formula	symmetry	theory	result
In₂O₅As	P-1	r²SCAN	elastic stiffness constant C44 46.3 GPa; elastic stiffness constant C55 53.0 GPa; elastic stiffness constant C66 37.3 GPa; elastic stiffness constant C14 8.1 GPa; elastic stiffness constant C15 -1.8 GPa; elastic stiffness constant C16 -6.6 GPa
V3(PO4)4	P21/c	r2SCAN+U	elastic stiffness constant C46 9.0 GPa
Ni2AlGe3	C2221	r²SCAN	elastic stiffness constant C44 78.3 GPa; elastic stiffness constant C55 90.6 GPa; elastic stiffness constant C66 76.8 GPa
Pt₂Ca₂Si	C2/c	r²SCAN	elastic stiffness constant C11 174 GPa; elastic stiffness constant C12 68.5 GPa; elastic stiffness constant C13 70.0 GPa; elastic stiffness constant C22 113 GPa; elastic stiffness constant C23 55.5 GPa; elastic stiffness constant C33 147 GPa